Computed values

rock-salt lutetium monosulfide in Fm-3m, #225
functional: GGA-PBE
bulk modulus: 105 GPa